Calculations on rhombohedral TiIn2AlO6 (R3, no. 146) (-2% biaxial strain in the (0001) plane) with r²SCAN yield a V/N of 10.7 Å³/atom.
Calculations on FeRhO4 (I41md) with HSE (remark: doubtful) yield a calculated minimum direct band gap of 1.672 eV.
With r2SCAN+rVV10, we obtain for trigonal HfNbS3Te (P3m1, no. 156) a V/N of 22.6 Å³/atom.
With r²SCAN, we obtain for ZnSe (Fm-3m) (at 4 GPa) a density of states N(E) averaged over approximately EF ± 0.2 eV of 0.259 states/eV per atom and an average electron speed at the Fermi level of 4.338 10⁵ m/s.
Calculations on trigonal In6Rh2Pt (P-3m1, no. 164) with HSE (remark: doubtful: it includes the strain energy of another functional's geometry) yield a formation energy from the elements of -0.38 eV atom⁻¹.
With r2SCAN+rVV10, we obtain for triclinic C10H14FeN4O12 (P-1, no. 2) (at 8 GPa) (remark: doubtful: two programs disagree under rVV10) a maximum local spin moment of 3.631 Bohr magnetons.
Calculations on K2MgCoH6 (P-3m1) (at 5 GPa) with HSE yield a calculated energy band gap of 0.00 eV.
Calculations on rhombohedral Mg2Cd2ZnTe5 (R3m, no. 160) with SCAN+rVV10 (remark: doubtful: it includes the strain energy of another functional's geometry) yield a formation energy from the elements of -0.48 eV atom⁻¹.